DFT results

interstitial F in amorphous Ga2O3, charge -1, as a fluoride ion, with F bonded to Ga at 1.86 Å, Ga at 2.23 Å
functional: DFT-r2SCAN
remark: a learned potential made the glass
highest local vibrational mode frequency of the defect (harmonic, frozen host): 478 cm-1
Bader charge on that F atom: -0.80 e

F interstitial in an amorphous In-Ga mixed oxide (In:Ga = 3:1 by moles of metal), charge -1, as a fluoride ion, with F bonded to In at 2.12 Å, In at 2.21 Å
functional: DFT-r2SCAN
remark: a learned potential made the glass
highest local vibrational mode frequency of the defect (harmonic, frozen host): 391 cm-1
Bader charge on that F atom: -0.79 e

substitutional nitrogen impurity (N_O) in amorphous In-Ga-Zn-O of composition In:Ga:Zn = 3:1:2, charge -1, as a nitride ion, with N bonded to In at 2.07 Å, In at 2.07 Å, In at 2.10 Å
functional: DFT-r2SCAN
remark: a learned potential made the glass; in a larger cell the conduction band may take its electrons
highest local vibrational mode frequency of the defect (harmonic, frozen host): 663 cm-1
Bader charge on that N atom: -1.42 e

amorphous In₂O₃ with one O atom replaced by Cl, charge +1, as a chloride ion, with Cl bonded to In at 2.50 Å, In at 2.52 Å, In at 2.84 Å
functional: DFT-r2SCAN
remark: a learned potential made the glass
highest local vibrational mode frequency of the defect (harmonic, frozen host): 286 cm-1
Bader charge on that Cl atom: -0.65 e

fluorine substituting for oxygen in amorphous indium gallium oxide with In:Ga = 1:1, charge +1, as a fluoride ion, with F bonded to Ga at 1.85 Å, In at 2.21 Å, In at 2.38 Å
functional: DFT-r2SCAN
remark: a learned potential made the glass
highest local vibrational mode frequency of the defect (harmonic, frozen host): 526 cm-1
Bader charge on that F atom: -0.79 e

one added water molecule (whole or as two hydroxyls) in amorphous Ga-Zn oxide (Ga:Zn = 1:5), charge 0, as two hydroxyls, with O bonded to Ga at 1.89 Å, Zn at 1.98 Å, and O bonded to Zn at 1.95 Å, Zn at 2.02 Å, Zn at 2.11 Å
functional: DFT-r2SCAN
remark: a learned potential made the glass
highest local vibrational mode frequency of the defect (harmonic, frozen host): 3744 cm-1
mean QTAIM charge of those O atoms: -1.27 e

substitutional F at the O site in amorphous InGaZnO₄ quenched at 3 K/ps, charge +1, as a fluoride ion, with F bonded to Ga at 1.93 Å, Zn at 2.10 Å, In at 2.26 Å
functional: DFT-r2SCAN
remark: a learned potential made the glass
highest local vibrational mode frequency of the defect (harmonic, frozen host): 385 cm-1
Bader charge on that F atom: -0.79 e

N on O's site in amorphous In-Zn oxide (In:Zn = 1:3), charge -1, as a nitride ion, with N bonded to Zn at 1.93 Å, Zn at 1.96 Å, In at 2.11 Å, In at 2.19 Å
functional: DFT-r2SCAN
remark: a learned potential made the glass
highest local vibrational mode frequency of the defect (harmonic, frozen host): 586 cm-1
Bader charge on that N atom: -1.52 e

interstitial Cl in a non-crystalline In-Ga-Zn mixed oxide (In:Ga:Zn = 1:1:2 by moles of metal), charge -1, as a chloride ion, with Cl bonded to In at 2.59 Å, Zn at 2.71 Å, In at 2.90 Å
functional: DFT-r2SCAN
remark: a learned potential made the glass
highest local vibrational mode frequency of the defect (harmonic, frozen host): 233 cm-1
Bader charge on that Cl atom: -0.70 e

interstitial F in a non-crystalline In-Ga-Zn mixed oxide (In:Ga:Zn = 1:4:1 by moles of metal), charge -1, as a fluoride ion, with F bonded to Ga at 1.91 Å, Ga at 2.09 Å
functional: DFT-r2SCAN
remark: a learned potential made the glass
highest local vibrational mode frequency of the defect (harmonic, frozen host): 429 cm-1
Bader charge on that F atom: -0.80 e

O interstitial in an amorphous In-Zn mixed oxide (In:Zn = 5:1 by moles of metal), charge -2, as an oxide ion, with O bonded to Zn at 2.00 Å, In at 2.13 Å, Zn at 2.18 Å, In at 2.28 Å
functional: DFT-r2SCAN
remark: a learned potential made the glass
highest local vibrational mode frequency of the defect (harmonic, frozen host): 534 cm-1
Bader charge on that O atom: -1.29 e

N on O's site in amorphous In-Ga-Zn oxide (In:Ga:Zn = 2:1:2), charge -1, as a nitride ion, with N bonded to Zn at 1.95 Å, Zn at 1.96 Å, In at 2.07 Å, In at 2.17 Å
functional: DFT-r2SCAN
remark: a learned potential made the glass
highest local vibrational mode frequency of the defect (harmonic, frozen host): 686 cm-1
Bader charge on that N atom: -1.49 e

nitrogen substituting for oxygen in amorphous indium gallium oxide with In:Ga = 2:1, charge -1, as a nitride ion, with N bonded to Ga at 1.92 Å, In at 2.10 Å, In at 2.15 Å, In at 2.44 Å
functional: DFT-r2SCAN
remark: a learned potential made the glass
highest local vibrational mode frequency of the defect (harmonic, frozen host): 631 cm-1
Bader charge on that N atom: -1.54 e

F interstitial in an amorphous Ga-Zn mixed oxide (Ga:Zn = 2:1 by moles of metal), charge -1, as a fluoride ion, with F bonded to Ga at 1.99 Å, Zn at 2.07 Å, Zn at 2.40 Å
functional: DFT-r2SCAN
remark: a learned potential made the glass
highest local vibrational mode frequency of the defect (harmonic, frozen host): 396 cm-1
Bader charge on that F atom: -0.81 e

nitrogen substituting for oxygen in amorphous indium zinc oxide with In:Zn = 1:1, charge -1, as a nitride ion, with N bonded to Zn at 1.88 Å, Zn at 2.00 Å, In at 2.07 Å, In at 2.09 Å
functional: DFT-r2SCAN
remark: a learned potential made the glass; in a larger cell the conduction band may take its electrons
highest local vibrational mode frequency of the defect (harmonic, frozen host): 664 cm-1
Bader charge on that N atom: -1.52 e

Cl on O's site in amorphous In-Ga-Zn oxide (In:Ga:Zn = 1:2:1), charge -1, as a chloride ion, with two electrons trapped near it, with Cl bonded to In at 2.61 Å, In at 2.76 Å, In at 2.82 Å
functional: DFT-r2SCAN
remark: a learned potential made the glass; the ion has left its site, so it's more like an interstitial near a neutral vacancy
highest local vibrational mode frequency of the defect (harmonic, frozen host): 224 cm-1
Bader charge on that Cl atom: -0.68 e